DFT results

TlBi11O6F24 (No. 1) by r²SCAN+rVV10 -> shear modulus G 32 GPa, modulus of elasticity 83 GPa
La2UO6 (Cc) by r2SCAN -> shear modulus G 45 GPa, modulus of elasticity 114 GPa
Y4Hf3O12 (No. 2) by r2SCAN -> shear modulus G 85 GPa, modulus of elasticity 220 GPa
AlZr12Sn2RuO32 (No. 42) by r2SCAN -> shear modulus G 48 GPa, modulus of elasticity 133 GPa